Computed values

A Na_Zr center in rhombohedral Zr2VFe3 (R-3m, #166) (1/8 substitution) was studied in DFT (PBEsol) (remark: doubtful), where its mean density of states in a window of roughly ±0.4 eV centred on E_F equals 0.961 states/eV per atom, its spin polarisation in the vicinity of the Fermi level equals -20.25 %, its total spin magnetic moment of the cell equals 8.983 μB and its largest local magnetic moment (spin contribution) equals 1.252 μB. tetragonal Y2Rh4AlGe3 (P-4m2, #115) was studied in DFT (r2SCAN), where its mean density of states in a window of roughly ±0.4 eV centred on E_F equals 0.550 states/eV per atom. A neutral S vacancy in ZrAsS (C2/m) (30-atom cell) was studied in hybrid DFT (HSE06), where its mean density of states in a window of roughly ±0.4 eV centred on E_F equals 0.159 states/eV per atom. Within DFT (r2SCAN), a neutral V_Bi center in hexagonal Zr10Ga3Bi3 (P-62m, #189) (supercell of 32 atoms) is found to have a mean density of states in a window of roughly ±0.4 eV centred on E_F of 0.717 states/eV per atom. Within DFT (PBEsol), a Li_Mg center in tetragonal CaMgLaAg (P4mm, #99) (1/8 substitution) is found to have a mean density of states in a window of roughly ±0.4 eV centred on E_F of 0.863 states/eV per atom. Within rVV10, a Sn_In center in tetragonal Np2Pd2In (P4/mbm, #127) (1/6 substitution) (remark: not the ground state; doubtful: the cells may be in different spin or electronic states, so their differences needn't come from the stated change) is found to have a mean density of states in a window of roughly ±0.4 eV centred on E_F of 1.803 states/eV per atom, a spin polarisation in the vicinity of the Fermi level of 65.90 % and a total spin magnetic moment of the cell of 46.37 μB. Within r²SCAN+rVV10, In3Te4 (R-3m) is found to have a mean density of states in a window of roughly ±0.4 eV centred on E_F of 0.223 states/eV per atom. Within hybrid DFT (HSE06), tetragonal Mg2NiAg (P4/mmm, #123) is found to have a mean density of states in a window of roughly ±0.4 eV centred on E_F of 0.328 states/eV per atom. A neutral V_In center (site 2 of 3) in orthorhombic Sc3In5 (Cmmm, #65) (supercell of 32 atoms) was studied in DFT (PBEsol), where its mean density of states in a window of roughly ±0.4 eV centred on E_F equals 0.680 states/eV per atom. Within DFT (r2SCAN), a neutral V_N center (site 2 of 3) in rhombohedral ScHf4N5 (R-3m, #166) (supercell of 30 atoms) is found to have a mean density of states in a window of roughly ±0.4 eV centred on E_F of 0.275 states/eV per atom. Within DFT (PBEsol), orthorhombic Fe2Co5Si (Pbam, #55) is found to have a mean density of states in a window of roughly ±0.4 eV centred on E_F of 0.864 states/eV per atom, a spin polarisation in the vicinity of the Fermi level of -8.93 % and a largest local magnetic moment (spin contribution) of 2.586 μB. BaNiPdP4 (I-4m2) was studied in HISS+SOC (remark: doubtful), where its mean density of states in a window of roughly ±0.4 eV centred on E_F equals 0.233 states/eV per atom. orthorhombic Ta4TiNb4 (Fmmm, #69) was studied in MS-B86bl, where its mean density of states in a window of roughly ±0.4 eV centred on E_F equals 1.442 states/eV per atom. Within r²SCAN+SOC, a neutral Hf vacancy (12-fold site) in Hf6GaBi2 (P-62m) (27-atom cell) is found to have a mean density of states in a window of roughly ±0.4 eV centred on E_F of 0.564 states/eV per atom. Within DFT (r2SCAN), tetragonal FePt4Ni3 (P4mm, #99) is found to have a mean density of states in a window of roughly ±0.4 eV centred on E_F of 0.902 states/eV per atom, a spin polarisation in the vicinity of the Fermi level of -53.47 % and a largest local magnetic moment (spin contribution) of 3.382 μB. Within r²SCAN+SOC, a neutral Al_Zn center in rhombohedral Y3Zn2Al7 (R-3m, #166) (supercell of 48 atoms) (remark: doubtful) is found to have a mean density of states in a window of roughly ±0.4 eV centred on E_F of 0.328 states/eV per atom. Within hybrid DFT (HSE06), tetragonal Mg2Pd5PtB (I4mm, #107) is found to have a mean density of states in a window of roughly ±0.4 eV centred on E_F of 0.223 states/eV per atom. Within r²SCAN+rVV10, orthorhombic MnPdPt3Zn3 (Pmmm, #47) is found to have a mean density of states in a window of roughly ±0.4 eV centred on E_F of 0.226 states/eV per atom, a spin polarisation in the vicinity of the Fermi level of -12.10 %, a largest local magnetic moment (spin contribution) of 4.146 μB and a mixing energy relative to MnPd4Zn3 and MnPt4Zn3 in the Pmmm structure of -12.59 meV per atom. Within DFT (PBEsol), a neutral V_Ge center in orthorhombic Ba3Ge2Si2 (Immm, #71) (supercell of 35 atoms) is found to have a mean density of states in a window of roughly ±0.4 eV centred on E_F of 0.598 states/eV per atom. In substituting for Co in Co2AlSi2 (P-3m1) (1 in 12) was studied in r²SCAN-L, where its mean density of states in a window of roughly ±0.4 eV centred on E_F equals 0.255 states/eV per atom. Within HISS, a P_C center (site 3 of 8) in rhombohedral TaNbC2 (R3m, #160) (P doping level: 12.5%) is found to have a mean density of states in a window of roughly ±0.4 eV centred on E_F of 0.274 states/eV per atom. Within HISS, a neutral V_Pd center in orthorhombic TiPtPd (Pnma, #62) (supercell of 24 atoms) is found to have a mean density of states in a window of roughly ±0.4 eV centred on E_F of 0.452 states/eV per atom. Within vdW-DF-C09, a neutral Au vacancy in Sr2Ca2Au (C2/m) (30-atom cell) is found to have a mean density of states in a window of roughly ±0.4 eV centred on E_F of 0.962 states/eV per atom. tetragonal Y2Ni4GaGe3 (P-4m2, #115) was studied in N12, where its mean density of states in a window of roughly ±0.4 eV centred on E_F equals 0.604 states/eV per atom.